Computed values

nitrided SiO2 on Si(110), O atom (bonded to 2 Si at 1.55 to 1.67 Å with an angle of 151°; 1.5 Å from the defect's centre; 5.7 Å into the amorphous SiO2 from the interface) at a Si dangling bond (backed by three O) (charge +1; 5.7 Å into the amorphous SiO2 from the interface) in a stack by HSE06 hybrid DFT (remark: one small model of the interface) → IAO atomic charge of oxygen in the electronic ground state -0.88 e